Simulation summary

clean ruthenium (0001) surface, reaction CH3O3S* → CH3O2S* + O* at a full inhibitor layer of methanesulfonic acid (bound by MeSO3H → CH3SO3* + ½ H2; 5.7 per nm²), 1.57 nm² cell; r2SCAN+rVV10; S-O distance at the transition state (a bond that the reaction breaks): 1.96 Å; lower bound on the transition state's imaginary frequency: 421 cm-1